Simulation summary

N on O's site in amorphous InGaZnO4 of low density (5.53 g/cm³), at an O site originally bonded to Ga at 1.81 Å, Ga at 1.90 Å, In at 2.14 Å / HSE06 (relaxed in HSE06) (remark: a learned potential made the glass; not checked against measurements, and a related check on crystals missed; the RPA puts such levels lower in energy; one site in one model) / transition level below conduction band (+1/-1): 0.98 eV